Computed values

* C14H18CoN12O8 (P-1): r²SCAN+rVV10 Co atomic magnetic moment μ(Co) 2.61 Bohr magnetons
* PbNpZrO6 (P-31c): DFT (r2SCAN) Np atomic magnetic moment μ(Np) 1.02 Bohr magnetons, O atomic magnetic moment μ(O) -0.04 Bohr magnetons
* EuCd11 (I41/amd): DFT (r2SCAN) Eu atomic magnetic moment μ(Eu) 6.97 Bohr magnetons
* MnV3O8 (Cm): r²SCAN+U Mn atomic magnetic moment μ(Mn) 3.47 Bohr magnetons